Relaxed structures from a DFT study of the aqueous half-reaction [Ni(NH3)5(H2O)]³⁺ + e⁻ ⇌ [Ni(NH3)5(H2O)]²⁺

They can include metastable forms and fragments. Learned potentials proposed many of the starting structures.

A dissolved species (17 H, 5 N, 1 Ni and 1 O atoms, charge +3, doublet), relaxed in B3LYP-D4 in a continuum of water:
24
pbc="F F F"
Ni 0.006 0.04 0.016
N 1.864 0.14 -0.592
H 1.942 -0.074 -1.592
H 2.493 -0.5 -0.095
H 2.23 1.088 -0.452
N -0.41 1.533 -1.158
H 0.174 1.544 -2.001
H -0.25 2.41 -0.651
H -1.386 1.522 -1.471
N -0.51 -1.383 -1.468
H -1.232 -2.026 -1.129
H -0.871 -0.951 -2.323
H 0.295 -1.955 -1.738
N 0.446 -1.416 1.229
H 0.824 -1.04 2.106
H -0.368 -1.993 1.462
H 1.149 -2.048 0.831
N -1.83 0.126 0.696
H -2.069 1.089 0.959
H -2.506 -0.174 -0.014
H -1.986 -0.454 1.527
O 0.54 1.529 1.577
H 0 1.498 2.385
H 1.457 1.494 1.898

A dissolved species (15 H, 5 N and 1 Ni atoms, charge +3, doublet), relaxed in B3LYP-D4 in a continuum of water:
21
pbc="F F F"
Ni -0.109 -0.212 0.154
N 0.854 0.216 1.788
H 0.758 1.205 2.044
H 0.474 -0.344 2.562
H 1.859 0.021 1.732
N -1.631 0.799 0.818
H -2.253 0.169 1.339
H -1.363 1.561 1.451
H -2.18 1.222 0.062
N -1.214 -0.905 -1.285
H -1.966 -0.265 -1.561
H -1.652 -1.785 -0.982
H -0.67 -1.105 -2.132
N 1.283 -1.489 -0.309
H 1.249 -1.792 -1.288
H 2.222 -1.106 -0.149
H 1.184 -2.327 0.278
N 0.683 1.33 -0.978
H 1.421 1.827 -0.47
H -0.04 2.011 -1.229
H 1.089 0.97 -1.847

A dissolved species (17 H, 5 N, 1 Ni and 1 O atoms, charge +3, doublet), relaxed in B3LYP-D4 in a continuum of water:
24
pbc="F F F"
Ni 0.02 -0.036 0.009
N 1.329 -0.739 -1.254
H 0.977 -0.767 -2.216
H 2.186 -0.177 -1.273
H 1.586 -1.695 -0.985
N 1.442 0.45 1.263
H 1.339 -0.091 2.128
H 2.384 0.269 0.905
H 1.399 1.444 1.511
N -1.469 -0.638 -1.111
H -2.032 0.154 -1.439
H -1.177 -1.164 -1.939
H -2.087 -1.252 -0.569
N 0.122 1.845 -0.96
H 1.068 2.234 -0.918
H -0.506 2.539 -0.545
H -0.127 1.769 -1.95
N -1.294 0.599 1.3
H -1.636 -0.188 1.863
H -2.105 1.027 0.84
H -0.914 1.299 1.945
O 0.082 -2.046 0.955
H -0.143 -2.088 1.9
H -0.446 -2.748 0.54

A dissolved species (17 H, 5 N, 1 Ni and 1 O atoms, charge +3, quartet), relaxed in B3LYP-D4 in a continuum of water:
24
pbc="F F F"
Ni 0.007 -0.05 -0.066
N 0.267 -1.3 1.609
H 1.133 -1.842 1.536
H -0.504 -1.969 1.699
H 0.314 -0.761 2.479
N -0.166 1.729 1.01
H -0.064 1.561 2.016
H -1.079 2.167 0.852
H 0.556 2.398 0.728
N 2.084 0.24 -0.007
H 2.366 1.049 -0.569
H 2.554 -0.589 -0.384
H 2.425 0.39 0.948
N -2.06 -0.321 0.125
H -2.589 0.38 -0.403
H -2.362 -0.263 1.103
H -2.319 -1.248 -0.227
N -0.191 1.025 -1.85
H -0.084 2.036 -1.725
H -1.102 0.859 -2.287
H 0.527 0.718 -2.515
O 0.251 -1.72 -1.286
H -0.467 -1.926 -1.91
H 0.504 -2.565 -0.876

A dissolved species (19 H, 5 N, 1 Ni and 2 O atoms, charge +3, quartet), relaxed in B3LYP-D4 in a continuum of water:
27
pbc="F F F"
Ni -0.035 0.008 -0.067
N 1.287 0.713 -1.587
H 1.426 -0.019 -2.289
H 0.879 1.522 -2.063
H 2.204 0.995 -1.231
N 1.84 -1.158 0.19
H 2.155 -1.537 -0.707
H 2.567 -0.544 0.567
H 1.695 -1.94 0.834
N 0.216 -0.24 2.039
H 1.13 0.074 2.377
H 0.097 -1.223 2.297
H -0.502 0.297 2.53
N 0.02 2.036 0.513
H -0.69 2.246 1.22
H 0.928 2.286 0.913
H -0.148 2.669 -0.273
N -0.609 -1.861 -0.782
H -0.498 -2.602 -0.085
H -1.591 -1.854 -1.066
H -0.06 -2.131 -1.603
O -2.213 -0.11 0.717
O -1.431 0.62 -1.696
H -2.499 0.624 1.286
H -2.449 -0.915 1.207
H -1.423 1.552 -1.971
H -2.296 0.491 -1.268

A dissolved species (15 H, 5 N and 1 Ni atoms, charge +3, quartet), relaxed in B3LYP-D4 in a continuum of water:
21
pbc="F F F"
Ni -0.138 -0.053 0.077
N -0.306 -1.302 -1.483
H -1.155 -1.874 -1.404
H 0.507 -1.929 -1.522
H -0.348 -0.775 -2.363
N 1.622 0.617 -0.962
H 2.099 1.365 -0.449
H 2.293 -0.147 -1.089
H 1.389 0.98 -1.892
N -0.72 1.854 -0.129
H -1.645 2.001 0.291
H -0.769 2.106 -1.124
H -0.049 2.483 0.329
N -1.804 -0.69 1.061
H -2.648 -0.563 0.491
H -1.741 -1.686 1.299
H -1.944 -0.173 1.936
N 1.162 -0.494 1.539
H 1.839 -1.193 1.21
H 1.681 0.345 1.827
H 0.674 -0.874 2.358

A dissolved species (17 H, 5 N, 1 Ni and 1 O atoms, charge +3, quartet), relaxed in B3LYP-D4 in a continuum of water:
24
pbc="F F F"
Ni 0.053 -0.039 -0.024
N -0.513 -1.769 1.017
H -1.092 -2.372 0.423
H -1.055 -1.557 1.861
H 0.306 -2.317 1.298
N 0.584 1.543 -1.289
H 0.207 1.385 -2.23
H 0.224 2.445 -0.963
H 1.601 1.627 -1.379
N -0.556 1.307 1.441
H -1.411 1.803 1.172
H 0.172 2.006 1.615
H -0.742 0.818 2.323
N 1.943 -0.108 0.858
H 2.507 -0.831 0.399
H 1.89 -0.34 1.855
H 2.441 0.784 0.776
N -1.909 -0.009 -0.779
H -2.007 -0.696 -1.534
H -2.598 -0.241 -0.057
H -2.158 0.91 -1.158
O 0.732 -1.372 -1.494
H 1.306 -1.034 -2.203
H 0.076 -1.944 -1.928

A dissolved species with 12 outer waters (41 H, 5 N, 1 Ni and 13 O atoms, charge +3, doublet), relaxed in B3LYP-D4 in a continuum of water:
60
pbc="F F F"
Ni 0.092 0.017 0.536
N 1.863 0.352 -0.23
H 1.82 0.815 -1.141
H 2.368 -0.54 -0.358
H 2.417 0.946 0.393
N -0.736 1.207 -0.762
H -0.283 1.113 -1.684
H -0.7 2.193 -0.469
H -1.721 0.967 -0.9
N -0.189 -1.641 -0.782
H 0.142 -2.516 -0.373
H -1.169 -1.775 -1.027
H 0.322 -1.518 -1.657
N 0.892 -1.14 1.883
H 0.982 -0.612 2.754
H 0.298 -1.969 2.047
H 1.821 -1.476 1.619
N -1.667 -0.222 1.358
H -1.974 0.668 1.769
H -2.358 -0.492 0.641
H -1.677 -0.937 2.088
O 0.474 1.656 1.962
H -0.39 2.071 2.193
H 0.997 2.39 1.554
O 0.359 0.484 -3.372
H 1.057 -0.216 -3.337
H 0.581 1.046 -4.129
O -0.85 -3.485 1.911
H -1.649 -3.428 1.326
H -1.12 -4.012 2.677
O -2.059 2.696 2.118
H -2.365 3.232 2.865
H -1.788 3.336 1.417
O -2.235 -0.527 -3.37
H -2.242 -1.335 -3.905
H -1.301 -0.208 -3.397
O 2.201 -1.533 -3.158
H 2.491 -1.884 -2.282
H 1.988 -2.314 -3.69
O 1.41 -4.277 0.547
H 1.182 -5.009 -0.046
H 0.584 -4.084 1.054
O -3.421 -0.864 -0.933
H -3.032 -0.739 -1.836
H -4.341 -0.565 -0.995
O -2.991 -3.364 0.213
H -3.822 -3.698 0.582
H -3.217 -2.497 -0.197
O 1.772 3.724 0.737
H 2.356 3.491 -0.001
H 2.28 4.362 1.299
O -0.864 4.082 0.086
H -1.084 4.87 -0.432
H 0.102 4.133 0.28
O 2.96 -2.333 -0.622
H 3.885 -2.6 -0.513
H 2.42 -3.046 -0.197
O 3.154 5.481 2.298
H 2.717 6.345 2.375
H 3.254 5.178 3.215
